Calculated properties

crystal & symmetry & measured & functional & remark & E$_{form}$ [eV atom⁻¹] \\
\hline
Au3Ag2In2Sb3 & C2/m & - & GGA-PBE & - & 0.06 \\
DyFe4Zn2Si4 & I-42m & - & GGA-PBE & - & -0.31 \\
ScInN$_{2}$ & R$\bar{3}$m & - & GGA-PBE & - & -0.77 \\
Mn$_{3}$Ru$_{3}$In$_{2}$C$_{2}$ & P$\bar{4}$m2 & - & GGA-PBE & doubtful: it includes the strain energy of another functional's geometry & 0.03 \\
FeCr$_{2}$Te$_{4}$ & Fd$\bar{3}$m & - & GGA-PBEsol & - & -0.01 \\
SnO$_{2}$ & P3$_{1}$21 & SnO2 (tetragonal, P42/mnm): formation enthalpy = -577.63 kJ/mol (298 K) & GGA-PBEsol & - & -1.38 \\
HfZrNbSe6 & P3m1 & - & PET-OMat-S (machine-learned potential) & doubtful: it includes the strain energy of another functional's geometry & -1.12 \\
Ga$_{4}$Se$_{3}$S & Pm & - & LDA & - & -0.58 \\
GeSiC2 & P-3m1 & - & PET-OMAD-S (machine-learned potential) & doubtful: it includes the strain energy of another functional's geometry & 0.51 \\
NbTa$_{3}$O$_{8}$ & P4/mmm & - & GGA-PBE & - & -2.29 \\
PbHg$_{5}$S$_{3}$Se$_{3}$ & Cm & - & LDA & doubtful: it includes the strain energy of another functional's geometry & -0.23 \\
NiIn2 & I4/mcm & - & r²SCAN & doubtful: it includes the strain energy of another functional's geometry & -0.14 \\
NiCu2Ru & P4/mmm & - & PET-OMat-S (machine-learned potential) & - & 0.29 \\
Li$_{4}$Sr & P6$_{3}$/mmc & - & GGA-PBE & - & 0.00 \\
V$_{3}$WS$_{4}$Se$_{4}$ & P$\bar{6}$m2 & - & PBE+D3(BJ) & - & -0.83 \\
AlBiSc$_{2}$O$_{6}$ & R32 & - & AM05 & doubtful: it includes the strain energy of another functional's geometry & -2.55 \\